Calculated properties

r²SCAN predicts that Sr2ZnIn4Ga3 (#115) has a plasma frequency of 4.47 eV, a v_F,rms of 8.74 ×10⁵ m/s, a product of resistivity and mean free path of 23.2 ×10⁻¹⁶ Ω m², a minimum plasma energy ħω_p of 2.36 eV, a ħω_p (max) of 5.21 eV and a product of resistivity and electron mean free path along the most favourable axis of 17.7 ×10⁻¹⁶ Ω m².
r²SCAN+U gives RbCrReO6 (#5) a Cr local moment of 1.69 μB and a Re local moment of 0.07 μB.
r²SCAN gives Sc2Pd5Cu (#55) a color coordinate L* of 82, a CIE a* of -1, a CIE b* of -6 and a chroma in the CIE L*a*b* colour space of 6.
r²SCAN predicts that LaIr2AlB (Cmcm) has a color coordinate L* of 74, a CIE a* of 1, a CIE b* of 1 and a chroma in the CIE L*a*b* colour space of 1.
r²SCAN+U predicts that YNiPuO6 (#163) has a magnetization M of 0.00 μB per atom.
r²SCAN gives Nb5Si4 (#92) a C11 of 314 GPa, a C12 of 149 GPa, a C13 of 123 GPa, a C33 of 334 GPa, a C44 of 93.4 GPa and a C66 of 124 GPa.
r²SCAN gives Ti12Al3Sn (Pmmm) a Ti 3d partial density of states at the Fermi level per eV per Ti atom of 1.14, an Al 3p partial density of states at the Fermi level per eV per Al atom of 0.36, a Sn 5s partial density of states at the Fermi level per eV per Sn atom of 0.026 and a Sn 5p partial density of states at the Fermi level per eV per Sn atom of 0.21.
r²SCAN predicts that Ni2PdSe4 (#2) has an interband ε_2 at 3 eV of 7.5 and an interband ε_2 at 5 eV of 4.7.
r²SCAN predicts that ZrTiNi (P4/nmm) has a wavelength of the reflectance dip of 460 nm and a minimum reflectance of the dip of 49 %.
r²SCAN+rVV10 gives CsTc3Se4Br2 (#14) a per-atom electron population of the occupied Br(4p) states of 5.5 and a band center ε_4p − E_VBM of occupied Br states of -2.01 eV.
r²SCAN gives Ba2InPuO6 (#2) a VB effective density of states at room temperature of 1.5e+20 cm^-3, an energy separation to the next valence band of the same spin of 0.05 eV and an absolute energy difference between the majority- and minority-spin VBMs of 0.95 eV.
r²SCAN+rVV10 predicts that C10H8FeN4O2 (P-1) has an average Fe Bader charge of 1.13 e, an average C Bader charge of 0.20 e, an average O Bader charge of -0.52 e, an average N Bader charge of -0.71 e and an average H Bader charge of 0.09 e.
r²SCAN+U gives Fe3V2Sb(PO4)6 (#146) a magnetization of 0.13 T.
r²SCAN gives Na2Cu3Ge4O12 (#2) a magnetization of 0.045 T.
r²SCAN+U gives Ca2AlMoO5 (#9) a C44 of 77.8 GPa, a C55 of 61.9 GPa, a C66 of 49.1 GPa, a C15 of 5.0 GPa, a C25 of -39.8 GPa and a C35 of -12.4 GPa.
r²SCAN gives RhIr2Zn8 (#71) a per-atom electron population of the occupied Rh(4d) states of 8.8, a rhodium 4d band centre (filled states only, Fermi level at zero) of -2.50 eV, a per-atom electron population of the occupied Ir(5d) states of 8.7, an iridium 5d band centre (filled states only, Fermi level at zero) of -2.51 eV, a per-atom electron population of the occupied Zn(3d) states of 10 and a zinc 3d band centre (filled states only, Fermi level at zero) of -7.40 eV.